Calculated properties

Q: What does Boltzmann equation in r2SCAN, with Tl's mass set to 23 give for Tl2GaTi(AsO4)3 (space group P213) (temperature: 300, mass of: Tl, mass: 23.0)?
A: The off-diagonal share of the phonon thermal conductivity at 300 K from r2SCAN Boltzmann transport with one atomic species assigned a different mass is 61.88 %, the Γ_4ph/Γ_total of heat-carrying phonons at 300 K (r2SCAN, BTE, mass of one element changed) is 17.3 %, the phonon mean free path at 50% cumulative lattice thermal conductivity at 300 K (BTE, r2SCAN, one element's mass changed) is 18.1 nm, the a-axis lattice thermal conductivity κ_lat at 300 K with mass substitution on one element (r2SCAN, phonon BTE) is 1.37 W m-1 K-1, the κL along b at 300 K (r2SCAN, phonon BTE, modified mass for one element) is 1.37 W m-1 K-1 and the phonon thermal conductivity in the c direction at 300 K from the BTE with r2SCAN force constants and one element assigned a different mass is 1.37 W m-1 K-1.

Q: What does Boltzmann equation in r2SCAN+rVV10, with Hg's mass set to 89.2 give for HgIn2Te4 (space group P-42m) (temperature: 300, mass of: Hg, mass: 89.2)?
A: The off-diagonal share of the phonon thermal conductivity at 300 K from r2SCAN Boltzmann transport with one atomic species assigned a different mass is 2.93 %, the Γ_4ph/Γ_total of heat-carrying phonons at 300 K (r2SCAN, BTE, mass of one element changed) is 19.8 %, the phonon mean free path at 50% cumulative lattice thermal conductivity at 300 K (BTE, r2SCAN, one element's mass changed) is 35.5 nm, the a-axis lattice thermal conductivity κ_lat at 300 K with mass substitution on one element (r2SCAN, phonon BTE) is 2.49 W m-1 K-1, the κL along b at 300 K (r2SCAN, phonon BTE, modified mass for one element) is 2.49 W m-1 K-1 and the phonon thermal conductivity in the c direction at 300 K from the BTE with r2SCAN force constants and one element assigned a different mass is 1.81 W m-1 K-1.

Q: What does Boltzmann equation in r2SCAN+rVV10, with Nb's mass set to 50.9 give for half-Heusler NbIrGe (temperature: 300, grain: 20, mass of: Nb, mass: 50.9)?
A: The off-diagonal share of the phonon thermal conductivity at 300 K from r2SCAN Boltzmann transport with one atomic species assigned a different mass is 0.41 %, the Γ_4ph/Γ_total of heat-carrying phonons at 300 K (r2SCAN, BTE, mass of one element changed) is 2.6 %, the phonon mean free path at 50% cumulative lattice thermal conductivity at 300 K (BTE, r2SCAN, one element's mass changed) is 156.3 nm, the a-axis lattice thermal conductivity κ_lat at 300 K with mass substitution on one element (r2SCAN, phonon BTE) is 39.32 W m-1 K-1, the κL along b at 300 K (r2SCAN, phonon BTE, modified mass for one element) is 39.32 W m-1 K-1 and the phonon thermal conductivity in the c direction at 300 K from the BTE with r2SCAN force constants and one element assigned a different mass is 39.32 W m-1 K-1.

Task: estimate the Boltzmann equation in r2SCAN, with Ba's mass set to 226 result for BaHo2PdO5 (space group P4/mbm) (temperature: 300, mass of: Ba, mass: 226.0).
Answer: off-diagonal share of the phonon thermal conductivity at 300 K from r2SCAN Boltzmann transport with one atomic species assigned a different mass 15.00 %, Γ_4ph/Γ_total of heat-carrying phonons at 300 K (r2SCAN, BTE, mass of one element changed) 8.0 %, phonon mean free path at 50% cumulative lattice thermal conductivity at 300 K (BTE, r2SCAN, one element's mass changed) 9.3 nm, a-axis lattice thermal conductivity κ_lat at 300 K with mass substitution on one element (r2SCAN, phonon BTE) 2.68 W m-1 K-1, κL along b at 300 K (r2SCAN, phonon BTE, modified mass for one element) 2.68 W m-1 K-1 and phonon thermal conductivity in the c direction at 300 K from the BTE with r2SCAN force constants and one element assigned a different mass 3.63 W m-1 K-1

Q: What does Boltzmann equation in r2SCAN, with Se's mass set to 32.1 give for zinc-blende CdSe (temperature: 300, mass of: Se, mass: 32.1)?
A: The off-diagonal share of the phonon thermal conductivity at 300 K from r2SCAN Boltzmann transport with one atomic species assigned a different mass is 1.40 %, the Γ_4ph/Γ_total of heat-carrying phonons at 300 K (r2SCAN, BTE, mass of one element changed) is 39.7 %, the phonon mean free path at 50% cumulative lattice thermal conductivity at 300 K (BTE, r2SCAN, one element's mass changed) is 201.3 nm, the a-axis lattice thermal conductivity κ_lat at 300 K with mass substitution on one element (r2SCAN, phonon BTE) is 10.98 W m-1 K-1, the κL along b at 300 K (r2SCAN, phonon BTE, modified mass for one element) is 10.98 W m-1 K-1 and the phonon thermal conductivity in the c direction at 300 K from the BTE with r2SCAN force constants and one element assigned a different mass is 10.98 W m-1 K-1.

Q: What does Boltzmann equation in r2SCAN+rVV10, with Na's mass set to 108 give for NaGaTe2 (space group I4/mcm) (temperature: 300, mass of: Na, mass: 108.0)?
A: The off-diagonal share of the phonon thermal conductivity at 300 K from r2SCAN Boltzmann transport with one atomic species assigned a different mass is 11.67 %, the Γ_4ph/Γ_total of heat-carrying phonons at 300 K (r2SCAN, BTE, mass of one element changed) is 32.2 %, the phonon mean free path at 50% cumulative lattice thermal conductivity at 300 K (BTE, r2SCAN, one element's mass changed) is 4.0 nm, the a-axis lattice thermal conductivity κ_lat at 300 K with mass substitution on one element (r2SCAN, phonon BTE) is 0.36 W m-1 K-1, the κL along b at 300 K (r2SCAN, phonon BTE, modified mass for one element) is 0.36 W m-1 K-1 and the phonon thermal conductivity in the c direction at 300 K from the BTE with r2SCAN force constants and one element assigned a different mass is 1.49 W m-1 K-1.

Task: estimate the Boltzmann equation in r2SCAN+rVV10, with V's mass set to 180.9 result for sulvanite-type Cu3VTe4 (temperature: 300, mass of: V, mass: 180.9).
Answer: off-diagonal share of the phonon thermal conductivity at 300 K from r2SCAN Boltzmann transport with one atomic species assigned a different mass 0.80 %, Γ_4ph/Γ_total of heat-carrying phonons at 300 K (r2SCAN, BTE, mass of one element changed) 8.9 %, phonon mean free path at 50% cumulative lattice thermal conductivity at 300 K (BTE, r2SCAN, one element's mass changed) 90.7 nm, a-axis lattice thermal conductivity κ_lat at 300 K with mass substitution on one element (r2SCAN, phonon BTE) 5.78 W m-1 K-1, κL along b at 300 K (r2SCAN, phonon BTE, modified mass for one element) 5.78 W m-1 K-1 and phonon thermal conductivity in the c direction at 300 K from the BTE with r2SCAN force constants and one element assigned a different mass 5.78 W m-1 K-1